Calculated properties

Nb3Ta2C2N3 (space group P3m1, #156), neutral C self-interstitial, 40-atom simulation cell; HISS; electronic density of states near the Fermi level (within about 0.4 eV): 0.217 states/eV per atom
NiNbTa (space group Fddd, #70); r2SCAN; electronic density of states near the Fermi level (within about 0.4 eV): 0.994 states/eV per atom
Pd5MgTe (space group P4/mmm, #123), Cl incorporated on the Te sublattice, site fraction 1/4; r2SCAN; electronic density of states near the Fermi level (within about 0.4 eV): 0.365 states/eV per atom
Y4Se3O2 (space group C2/m, #12), P incorporated on the Se sublattice (6-fold site), site fraction 1/9; r²SCAN+rVV10+SOC; electronic density of states near the Fermi level (within about 0.4 eV): 0.265 states/eV per atom